DFT results

The recoil ejection of SiH from the surface of H/Si₀.₅Ge₀.₅(100)-(2×1) at a coverage of 1 H per dimer atom (kick 50° from the outward normal at a random open azimuth to the group SiH as a whole, which has 3 Si-Ge bonds to the surface and whose Si lies 1.47 Å below the highest atom, 1.22 nm² cell at 0 K, one trajectory after a recoil of 8.626 eV) was studied in r²SCAN molecular dynamics, where its ejection angle from the surface normal as the SiH₂ clears the surface equals 63 °, its translational kinetic energy of SiH₂ parallel to the surface at the moment of escape equals 1.09 eV, its rovibrational kinetic energy of SiH₂ as it clears the surface equals 0.44 eV, its slab KE as the SiH₂ fragment clears the surface equals 0.45 eV and its maximum slab-atom displacement d_max as the SiH₂ clears the surface equals 0.57 Å.
Within r2SCAN, an In atom (bonded to 5 O; to 6 O without the defect; 2.46 Å from the defect) at an O vacancy holding one H (charge +1; as H on metal; the missing O was bonded to 4 In; nearest metals In at 2.0 Å, In at 2.3 Å, In at 2.5 Å, In at 2.9 Å and Zn at 3.4 Å) in amorphous In-Zn oxide (In:Zn = 5:1) (remark: such values missed their lab check, which had only other elements; a learned potential made the glass) is found to have a C_Q(¹¹⁵In) of -254 MHz and a quadrupolar asymmetry of 0.75.
An O atom (bonded to 3 Ga; to 4 Ga without the defect; 2.36 Å from the defect) at interstitial H (charge -1; as a hydroxyl; nearest metals Ga at 2.3 Å, Ga at 2.3 Å, Ga at 2.4 Å, Ga at 2.5 Å and Ga at 2.9 Å) in non-crystalline Ga₂O₃ was studied in r2SCAN (remark: not checked against measurements; a learned potential made the glass; metals trap two of the electrons; includes a lasting rearrangement of the glass; without the cell's charged background, about 0.2 eV higher per unit of positive charge; with the core hole its sign may differ), where its initial-state chemical shift of the O 1s binding energy from its mean in the defect-free film equals -0.02 eV and its initial-state chemical shift of the O 1s XPS binding energy from the same atom's defect-free value equals -0.20 eV.
Hf on Al's site next to Li on Al's site in wurtzite AlN (space group P63mc) (charge +1, spin 1, about Cs symmetry) was studied in DD-PBE0 on HSE06 geometries, where its integrated spin density summed over all Al sites equals 0.01 electrons, its integrated spin density summed over all Hf sites equals 0.00 electrons, its integrated spin density summed over all Li sites equals 0.09 electrons and its integrated spin density summed over all N sites equals 1.90 electrons.
Within DD-r²SCAN, Te on O's site in alpha-Al2O3 (space group R-3c) (net spin 0 μB at charge +4 and 1 μB at charge +3) (remark: it has rearranged away from the named sites; one charge is never the lowest (negative U); an unsure charge correction; such values missed their lab check) is found to have a vertical emission energy for radiative electron capture at charge state +4 of 4.03 eV, a vertical photoionization energy for electron emission from charge state +3 of 7.39 eV, an Eem for hole capture at q = +3 (vertical, if radiative) of 2.76 eV and an E_opt (vertical), hole photoionization to the valence band from charge +4 of 6.12 eV.
Within r²SCAN+rVV10, an antiparallel bilayer of H-WTe2 on ZrS2 in AbC AcA stacking (sites lettered from the bottom, anions in capitals, strained to a common lattice) (remark: not checked against measurements; rough, as the gap is nearly or fully closed) is found to have a vertical separation between the closest atomic planes of neighboring layers of 3.233 Å, a ΔV (top vacuum − bottom vacuum) of 444.3 mV, an interlayer shear mode frequency in the rigid-layer approximation of 17.9 cm⁻¹, a rigid-layer compressional mode frequency of 32.7 cm⁻¹ and an interlayer charge transfer (electrons moved from the lower to the upper layer) of -13.30 ×10¹² cm⁻².
Within HSE06 on r²SCAN geometries, an In atom (bonded to 5 O; 3.97 Å from the defect) at an O vacancy (charge +2; the missing O was bonded to 1 In and 2 Ga; nearest metals In at 1.8 Å, Ga at 2.2 Å, Ga at 2.5 Å, In at 3.2 Å and Ga at 3.5 Å) in amorphous In-Ga-Zn-O (In:Ga:Zn = 1:4:1) (remark: such values missed their lab check, which had only other elements; a learned potential made the glass; includes a lasting rearrangement of the glass) is found to have a C_Q(¹¹⁵In) of 141 MHz.
wurtzite AlN doped with Zr (6.25% of cation sites), charge-compensated by cation vacancies (2.08% of cation sites) ((0001) film at -3% biaxial strain, one quasi-random Al44Zr3N48 cell, lowest unconstrained path found for polarization reversal in 48 formula units) was studied in PBEsol (remark: not checked against measurements), where its switching barrier Eb equals 71.6 meV per formula unit.
Within HSE06 ΔSCF, a Si atom (bonded to 1 F at 1.57 Å and 3 O at 1.62 to 1.64 Å; bonded to the added F; 3.8 Å into the amorphous SiO2 from the interface) at a Si dangling bond (backed by three O) with added F (charge 0; 4.0 Å into the amorphous SiO2 from the interface) in a stack of SiO₂/Si(001) (model 4) (remark: atoms' shifts narrowly missed their lab check; one small model of the interface; the frozen core made Si's shifts 12% too large in test molecules; includes this model's interface dipole) is found to have a ΔEB(Si 2p) referenced to the mean EB inside the Si without the defect of 4.23 eV.
A lanthanum dopant on a hafnium site in HfN (space group Fm3̄m) was studied in optB86b-vdW on r²SCAN geometries (remark: not checked against measurements), where its heat of solution of lanthanum (references: bulk La and bulk Hf) equals 1.97 eV.
Within HSE06, Au on Ba's site in tetragonal BaTiO3 (space group P4mm) (remark: the perfect host is probably unstable at 0 K) is found to have a closest gold–oxygen distance, charge state +1 of 1.98 Å, a distance of the Au atom from the lattice site, charge +1 of 1.48 Å, a closest gold–oxygen distance, charge state -1 of 2.59 Å and a distance of the Au atom from the lattice site, charge -1 of 0.28 Å.
Within r²SCAN+rVV10, the etch step *SnF + HF(g) → *SnF-F + H (on 1 O) (HF splitting its H-F bond; once the site has reacted with 1 HF) on rutile-structured SnO₂ (110) surface without adsorbates (1.29 nm² cell) (remark: sensitive to the slab's thickness; so low a frequency is only rough) is found to have a lower bound for the imaginary wavenumber at the transition state of 94 cm⁻¹.
A zirconium–oxygen divacancy in ordered Hf₀.₅Zr₀.₅O₂ (space group Pc) (on the O site with 2 Hf + 1 Zr neighbours at a mean 2.11 Å, net spin 1 μB at charge +1 and 0 μB at charge 0, in a metastable form at charge 0) was studied in HSE06 (remark: such energies were too low in their lab check), where its vertical emission energy for radiative electron capture at charge state +1 equals 2.43 eV and its vertical photoionization energy for electron emission from charge state 0 equals 5.56 eV.
Within HSE06, a Si vacancy near the interface of SiO2 on 4H-SiC(11-20) (2.3 Å into the 4H-SiC from interface 1, at a site bonded to 4 C) (remark: one site in one model) is found to have a net spin polarization N↑ − N↓ in charge state -3 of 1 μ_B, a closest C–C distance across the vacancy at charge -3 of 3.26 Å and a highest Hirshfeld atomic spin density, on C, q = -3 of 0.56 μ_B.
A tin dopant on an antimony site in antimonselite (Sb₂Se₃) (on the 4c site with 5 Se neighbours at a mean 2.84 Å, in the growth that favours it most, with chemical potentials relative to the elements of -0.58 eV for Sn and -0.16 eV for Sb) was studied in r²SCAN+rVV10 with HSE06 band edges (remark: not checked against measurements), where its energy of formation for net charge -1 with the electron chemical potential at the VBM equals 0.98 eV and its formation energy for EF in the middle of the band gap equals 0.27 eV.
An O atom (bonded to 1 In and 3 Zn; 2.84 Å from the defect) at interstitial H (charge -1; as a hydroxyl; nearest metals Zn at 2.3 Å, In at 2.4 Å, Zn at 2.5 Å, Zn at 2.6 Å and In at 3.1 Å) in a-In-Zn-O (cation ratio In:Zn = 1:2) was studied in r2SCAN (remark: such values missed their lab check; a learned potential made the glass; it may ionize in a larger cell; metals trap two of the electrons, and in HSE06 such forms are almost never as stable as charge +1; includes a lasting rearrangement of the glass; the sign means little, as η is near 1), where its NQCC C_Q for ¹⁷O equals 1.43 MHz and its quadrupolar asymmetry equals 0.99.
Within r²SCAN-D4/SMD//B3LYP-D4, the aqueous cleavage of the Si-C bond of SiF3-CH2SiH3 (a cluster model of SiC or SiCO) by water (helped by NH3) (3 further explicit waters, etchant at 1 mol/L, associative path) (remark: this method missed its lab check; the change with temperature is unreliable) is found to have a log10(k_Eyring/s⁻¹) per bond at 80 °C with 1 mol/L etchant of -5.2.
Cl migration by the interstitial mechanism in TaN (space group P-6m2) (at rest Cl takes a site of N and pushes that atom out) was studied in r2SCAN (remark: not checked against measurements; the small cell strains the interstitial, raising its energy; the small cell strains the saddle, raising its energy; a lower path may have been missed; reaching this path from the most stable site may cost more), where its diffusion barrier along [001] without ZPE correction equals 4.13 eV and its zero-point-corrected activation energy for migration in the [001] direction equals 4.12 eV.
An O atom (neighbours Ga at 1.81 Å (which has 4 O), Zn at 1.96 Å (4 O), In at 2.11 Å (6 O)) in amorphous In-Ga-Zn-O (In:Ga:Zn = 4:1:1) (defect-free, quenched sample 7, rearranged to a lower form, 1 eV broadening, energy scale calibrated to ZnO's measured peak) was studied in r²SCAN with a full core hole (remark: such values missed their lab check; a learned potential made the glass), where its photon energy at which the O K-edge absorption cross section first reaches 0.25 Mb equals 532.17 eV, its centre of gravity of the oxygen K-edge X-ray absorption spectrum over 528–548 eV equals 538.27 eV, its position of the 1st of 2 absorption peaks at the O K edge equals 534.4 eV and its energy of the 2nd of 2 peaks in the O K-edge XANES equals 536.8 eV.
A Zn atom (bonded to 4 O; 2.85 Å from the defect) at an O vacancy holding one H (charge +1; as H on metal; the missing O was bonded to 2 In and 2 Zn; nearest metals In at 1.8 Å, In at 2.1 Å, Zn at 2.4 Å, Zn at 2.7 Å and Zn at 2.9 Å) in amorphous In-Ga-Zn-O (In:Ga:Zn = 5:1:6) was studied in r2SCAN (remark: not checked against measurements; a learned potential made the glass; includes a lasting rearrangement of the glass; without the cell's charged background, about 0.2 eV higher per unit of positive charge; with the core hole its sign may differ), where its initial-state chemical shift of the Zn 1s binding energy from its mean in the defect-free film equals 0.34 eV and its initial-state chemical shift of the Zn 1s XPS binding energy from the same atom's defect-free value equals 0.11 eV.
inward S diffusion at Ti(0001) (1.9 S atoms/nm², from its most stable site on the surface to that up to 2.15 Å deep) was studied in RPBE on rescaled rev-vdW-DF2 geometries (remark: not checked against measurements; magnetic, but relaxed without spin; a whole plane shifted sideways, so it may depend on the slab's size), where its effective barrier for the overall process, ZPE not included equals 1.80 eV.
Within harmonic transition-state theory on RPBE//rev-vdW-DF2, the elementary step cyclo[C(CH₃)CCCHCH(O)]* + O* -> cyclo[C(CH₂)CCCHCH(O)]* + OH* on the Ir(100) surface is found to have a log10 of the forward rate coefficient in s⁻¹ per surface site at 200 °C, for unit coverages of the reactants of 2.3, a log10 of the forward rate coefficient in s⁻¹ per surface site at 300 °C, for unit coverages of the reactants of 4.1, a log10 of the forward rate coefficient in s⁻¹ per surface site at 400 °C, for unit coverages of the reactants of 5.4 and a base-10 logarithm of the per-site reverse rate constant in s⁻¹ at 300 °C and unit coverages of 4.1.
A strontium dopant on a niobium site in ferroelectric LiNbO₃ was studied in DD-RSH-CAM, where its closest strontium–oxygen distance, charge state -3 equals 2.27 Å and its distance of the Sr atom from the lattice site, charge -3 equals 0.06 Å.
A sulfur dopant on a phosphorus site complexed with an oxygen dopant on a phosphorus site in 3C-GaP (charge +1, spin 1/2, about Cs symmetry, nucleus: P with 4 Ga at 2.36 Å, 5.98 Å from the atom with the most spin, mean of 2 alike) was studied in r²SCAN on HSE06 geometries (remark: this charge is never the stable one; the isotropic part lacks core polarization), where its ³¹P isotropic hyperfine interaction a_iso equals 48.2 MHz and its dipolar ³¹P hyperfine coupling T (A∥ = A_iso + 2T) equals 5.80 MHz.
MoH2Cp2* → MoH2(Cp)* + (Cp)* on Mo(110) precovered with 6.8 O per nm² (1.75 nm² cell) was studied in rev-vdW-DF2 (remark: this method missed its lab check on clean surfaces' barriers; the clean surface was searched harder than the layer), where its coverage-induced shift of the transition-state energy from its clean-surface value, both relative to the gas phase equals 0.66 eV.
Within HSE06, a vacancy of S next to interstitial H in 2H-MoS2 (space group P63/mmc) (2H polytype, at the measured lattice, charge +1, C3v symmetry, local vibrational mode: the highest of 2) is found to have a ν_harm of 1075 cm⁻¹.
Within r2SCAN, a Zn atom (neighbours O at 1.95, 1.96 and 2.03 Å; H at 1.68 Å; nearest metal Zn at 2.98 Å; 1.68 Å from the defect) at an O vacancy holding one H (charge +1; as H on metal; the missing O was bonded to 2 In and 2 Zn; nearest metals Zn at 1.9 Å, In at 2.2 Å, In at 2.4 Å, Zn at 2.7 Å and Zn at 3.6 Å) in a-In-Zn-O (cation ratio In:Zn = 1:5) (remark: such values missed their lab check; a learned potential made the glass) is found to have a ⁶⁷Zn NQCC (C_Q) of 13.1 MHz and a quadrupolar asymmetry of 0.63.
An O atom (of a hydroxyl; neighbours Ga at 1.87 Å (which has 4 O), In at 2.18 Å (6 O); H at 1.028 Å; 1.03 Å from the defect) at interstitial H (charge +1; as a hydroxyl; nearest metals Ga at 2.3 Å, Zn at 2.5 Å, Ga at 2.7 Å, In at 2.7 Å and Ga at 3.0 Å) in amorphous In-Ga-Zn-O (In:Ga:Zn = 3:2:1) (1 eV broadening, energy scale calibrated to ZnO's measured peak) was studied in r²SCAN with half a core hole (remark: not checked against measurements; a learned potential made the glass), where its O K-edge XANES peak height (absolute cross section, peak 1 of 3) equals 0.69 Mb, its X-ray absorption cross-section σ at the 2nd of 3 O K-edge peaks equals 1.03 Mb and its photoabsorption cross-section σ at the 3rd of 3 O K-edge peaks equals 1.54 Mb.
Within PBEsol on r²SCAN geometries, Ru on Ta's site in amorphous Ta50N32O18 (mean over sites) (remark: not checked against measurements; a learned potential made the glass; the electronic state varies in some hops; some hops differ from the host atom's; sites were chosen for an easy hop of the host's atom) is found to have a relative activation energy for vacancy hopping vs Ta (barrier difference less binding) of 0.87 eV.
Within HSE06-D3(BJ)//r²SCAN+rVV10, a neutral Sb atom on N's site in clean AlN(0001)-(2×2) surface with Al adatoms (1.00 nm² cell) (remark: includes a rearrangement of the surface; its k-points omit Γ, so the gap may be too wide) is found to have a calculated slab HOMO–LUMO gap, Sb in the 6th layer of 1.84 eV, a highest occupied level of the slab (with Sb in the sixth atomic layer, relative to vacuum) of -4.60 eV and a lowest unoccupied level of the slab (with Sb in the sixth atomic layer, relative to vacuum) of -2.76 eV.
V_O with added N near the a-Al₂O₃/a-InGaZnO₄ interface (1.6 Å into the amorphous InGaZnO4 from interface 2) was studied in HSE06 (remark: one site in one model; shallow levels aren't counted; includes a wider rearrangement of the stack; a more oxidized form may be more stable), where its thermodynamically stable charge state with EF at the valence band maximum of amorphous InGaZnO₄ equals 5 e.
the gas-phase protolysis Ta((CH3)3CN)(N(CH3)2)3 + (CH3)3CNH2 → Ta((CH3)3CNH)((CH3)3CN)(N(CH3)2)2 + HN(CH3)2 was studied in transition-state theory with Eckart tunneling on ωB97M-V//ωB97X-D3(BJ) (remark: this method missed its lab check on rates), where its log10(k∞/k_coll) at 100 °C equals -8.3, its log10(k∞/k_coll) at 200 °C equals -8.0, its log10(k∞/k_coll) at 300 °C equals -7.8 and its log10(k∞/k_coll) at 400 °C equals -7.7.